Simulation summary

r²SCAN with HSE06's shift predicts that amorphous Si25.1Mg17.5O36.7N20.7 (remark: a learned potential made the glass) has a computed Tauc gap of 5.231 eV and a refractive index at 633 nm of 1.758.